Simulation summary

crystal & case & theory & remark & areal density of contacts from the film's Al to the electrode's Mo [per nm²] & shortest length of contacts from the film's Al to the electrode's Mo [Å] & mean length of contacts from the film's Al to the electrode's Mo [Å] & areal density of contacts from the film's Sc to the electrode's Mo [per nm²] & shortest length of contacts from the film's Sc to the electrode's Mo [Å] & mean length of contacts from the film's Sc to the electrode's Mo [Å] \\
\hline
shorted Al$_{0.86}$Sc$_{0.14}$N thin-film capacitor (wurtzite structure, (0001) orientation) with MoN(0001) electrodes terminated by nitrogen & 8 cation planes thick, ordered alloy with zigzag chains of the rarer cation, NiAs-type MoN strained to fit the film, abrupt single-domain model, at the interface that the polarization points toward & r2SCAN+rVV10 & not checked against measurements; an electrode reconstructed & 4.9 & 3.16 & 3.16 & 4.9 & 3.31 & 3.31 \\